crystal, symmetry, case, functional, result
KSrZrNbO6, F-43m, -, r²SCAN, volume 13.6 Å³/atom
Sr2RuSnO6, I4/m, at 2.5 GPa, r²SCAN+rVV10, largest spin moment on one atom 1.509 μB
NaAg4Sb2, R-3m, -, PET-OMat-S (machine-learned potential), formation energy -0.09 eV/atom
Ag3Cu2NiSn2, Pm, ε_biax = -1.5% in the (001) plane, PET-OMat-S (machine-learned potential), volume 16.5 Å³/atom
V2Mn2Fe11Ge5, R-3m, -, PBE, lattice constant a 4.036 Å; lattice constant c 49.40 Å
6H-SiC, P63mc, started as P63mc (form 2), r²SCAN, energy relative to the P63mc (form 1) structure -0.23 meV/atom
YInN2, R-3m, in the ScInN2 lattice, HSE06, calculated smallest direct gap 4.031 eV
Mg2CaHgO4, R3m, -, r²SCAN+D3(BJ), hole mass (harmonic mean over directions) 1.427 m_e
Cu3Au-type ScPt3, -, -, PBE, Poisson's ratio (Hill average) 0.299; longitudinal speed of sound in a polycrystal 4.433 km/s; transverse speed of sound in a polycrystal 2.376 km/s; elastic Debye temperature 313.1 K
AuCl, -, "sheet, on the lattice of AuBr", revPBE+D3(BJ), calculated band gap 1.99 eV
NaHgB2C2, P-3m1, -, r²SCAN+rVV10, density of states within about 0.2 eV of the Fermi level 0.252 states/eV per atom
Ag11CuSn4, Amm2, -, PBE, formation energy -0.01 eV/atom